Simulation summary

- Y3ZnAl2 intermetallic in No. 123, Ga substitutional on Al (Ga_Al), 1/8 substitution: r²SCAN density of states N(E) averaged over approximately E_F ± 0.4 eV 0.520 states/eV per atom
- Y8Ru intermetallic in No. 189, neutral Y vacancy (V_Y) (11-fold site), 27 atoms/cell: r²SCAN density of states N(E) averaged over approximately E_F ± 0.4 eV 1.263 states/eV per atom
- Nb2Pd intermetallic in No. 129: HSE06 density of states N(E) averaged over approximately E_F ± 0.4 eV 0.646 states/eV per atom
- Nb5B2As in No. 69, neutral Nb vacancy (V_Nb) (3-fold site), 32 atoms/cell: r2SCAN+D3(BJ) density of states N(E) averaged over approximately E_F ± 0.4 eV 0.364 states/eV per atom
- In4AlN2As3 in P1, neutral O interstitial, 30-atom cell: r²SCAN density of states N(E) averaged over approximately E_F ± 0.4 eV 0.091 states/eV per atom
- Sc5ZrP6 in C2/m: vdW-DF-cx density of states N(E) averaged over approximately E_F ± 0.4 eV 0.202 states/eV per atom
- Ge7Si4C in No. 8: GFN1-xTB (tight binding) density of states N(E) averaged over approximately E_F ± 0.4 eV 0.126 states/eV per atom
- Mg5Ag4Cu intermetallic in No. 123, neutral Ag vacancy (V_Ag) (8-fold site), 40 atoms/cell: r²SCAN density of states N(E) averaged over approximately E_F ± 0.4 eV 0.278 states/eV per atom
- Ca2CuO3 in Immm: vdW-DF-cx density of states N(E) averaged over approximately E_F ± 0.4 eV 0.129 states/eV per atom
- Mg2Ge in P31m, Pb substituting for Mg (4-fold site), 1 in 18: r²SCAN density of states N(E) averaged over approximately E_F ± 0.4 eV 0.248 states/eV per atom
- orthorhombic CuSrO2, Br substitutional on O (Br_O) (3-fold site), 1/16 substitution: PBEsol density of states N(E) averaged over approximately E_F ± 0.4 eV 0.202 states/eV per atom
- nickel platinum silicide NiPtSi4 in No. 123: PBEsol density of states N(E) averaged over approximately E_F ± 0.4 eV 0.297 states/eV per atom, NiSi2–PtSi2 mixing energy (Fm-3m endmembers as reference) 27.57 meV atom⁻¹
- Ti2Ta2Ru3Cu intermetallic in No. 160: optB88-vdW density of states N(E) averaged over approximately E_F ± 0.4 eV 0.816 states/eV per atom
- V3Ag2S6Te in No. 189: PBEsol density of states N(E) averaged over approximately E_F ± 0.4 eV 0.434 states/eV per atom
- L12 Cu3Pd, Re substitutional on Pd (Re_Pd), 1/8 substitution: PBEsol density of states N(E) averaged over approximately E_F ± 0.4 eV 0.509 states/eV per atom
- Zr2HfSe3Te3, Br substitutional on Te (Br_Te) (site 3 of 3) in a sheet, 1/9 substitution: HSE06 (remark: doubtful) density of states N(E) averaged over approximately E_F ± 0.4 eV 0.207 states/eV per atom
- Ca2Cr3O8 in C2/m: r²SCAN density of states N(E) averaged over approximately E_F ± 0.4 eV 0.358 states/eV per atom, spin polarization near the Fermi level 100 %, max. atomic spin moment m_s 2.228 μB
- CrRhPtPd intermetallic in No. 99, Ti substitutional on Cr (Ti_Cr), 1/8 substitution: HSEsol density of states N(E) averaged over approximately E_F ± 0.4 eV 0.511 states/eV per atom, spin polarization near the Fermi level 0.81 %, M_tot per cell 2.302 μB, max. atomic spin moment m_s 3.012 μB
- Ga4N3P in No. 160: rev-vdW-DF2 density of states N(E) averaged over approximately E_F ± 0.4 eV 0.058 states/eV per atom
- TiTaCo2Al4 in P4mm, neutral Co-on-Al antisite (next to 4 Co and 4 Ta), 32-atom cell: r²SCAN density of states N(E) averaged over approximately E_F ± 0.4 eV 0.640 states/eV per atom, spin polarization near the Fermi level 7.77 %, M_tot per cell 4.395 μB, max. atomic spin moment m_s 1.680 μB
- Ca4PdAu2Ag intermetallic in No. 166, neutral Ag vacancy (V_Ag), 32 atoms/cell: LDA density of states N(E) averaged over approximately E_F ± 0.4 eV 0.569 states/eV per atom
- TiNb15 intermetallic in No. 221, neutral Nb vacancy (V_Nb) (site 2 of 4), 32 atoms/cell: r²SCAN density of states N(E) averaged over approximately E_F ± 0.4 eV 1.259 states/eV per atom
- zirconium sulfide Zr2S in No. 194: mBEEF density of states N(E) averaged over approximately E_F ± 0.4 eV 0.479 states/eV per atom
- Ru5Rh intermetallic in No. 155, neutral Rh vacancy (V_Rh), 24 atoms/cell: PBEsol density of states N(E) averaged over approximately E_F ± 0.4 eV 0.941 states/eV per atom
- In3Se2S2 in No. 160, neutral In self-interstitial (In_i), 28 atoms/cell: HSE06 density of states N(E) averaged over approximately E_F ± 0.4 eV 0.131 states/eV per atom
- Ca3Mg7Ag4 intermetallic in No. 12, Zn substitutional on Mg (Zn_Mg) (site 4 of 4), 1/21 substitution: LDA density of states N(E) averaged over approximately E_F ± 0.4 eV 0.528 states/eV per atom
- NbCr2 in I41/amd: BEEF-vdW density of states N(E) averaged over approximately E_F ± 0.4 eV 1.153 states/eV per atom
- Sn2GeSi2 in No. 12, Ga substitutional on Ge (Ga_Ge), 1/6 substitution: PBEsol density of states N(E) averaged over approximately E_F ± 0.4 eV 0.153 states/eV per atom
- calcium scandium antimonide CaScSb in No. 129, neutral Sc-on-Ca antisite defect (Sc_Ca), 24 atoms/cell: r²SCAN density of states N(E) averaged over approximately E_F ± 0.4 eV 0.814 states/eV per atom
- copper cobalt telluride CuCo2Te4 in No. 141, Sb substitutional on Te (Sb_Te), 1/16 substitution: r²SCAN density of states N(E) averaged over approximately E_F ± 0.4 eV 0.351 states/eV per atom
- MgZr3Pt2PdAl2 in Cm: r²SCAN density of states N(E) averaged over approximately E_F ± 0.4 eV 0.523 states/eV per atom
- Rh2Al5 intermetallic in No. 194, Si substitutional on Al (Si_Al) (next to 8 Al and 4 Rh), 1/20 substitution: PBEsol density of states N(E) averaged over approximately E_F ± 0.4 eV 0.225 states/eV per atom